Computed values

- N_O near the a-Al2O3/a-InGaZnO4 interface, distance to interface 2 = 0.6 Å, in a-InGaZnO4, nearest neighbors 1 × Al, 1 × Ga, 1 × In: r²SCAN (remark: one site in one model; a metastable level in HSE06; the glass itself may hold the carrier; includes a wider rearrangement of the stack; not converged with the cell's size; an unsure charge correction; the same calculation in HSE06 missed its lab check) transition level above valence band of amorphous InGaZnO4 (+3/+2) 0.83 eV